Computed values

CuAu-ordered InGaP2 (+2% biaxial strain in the (001) plane) was studied in PBEsol, where its bulk modulus equals 68 GPa.
Within PET-OMAD-S (machine-learned potential), IrO2 (iridium oxide) in P4_2/mnm, tetragonal is found to have a bulk modulus of 287 GPa.
Within PET-OMAD-S (machine-learned potential), ScRh3B in Pm-3m is found to have a bulk modulus of 201 GPa.
MgO in Fm-3m (-0.5% biaxial strain in the (001) plane) was studied in PBEsol, where its bulk modulus equals 162 GPa. Measurements on unstrained MgO (cubic, Fm-3m) find a bulk modulus of 160 GPa.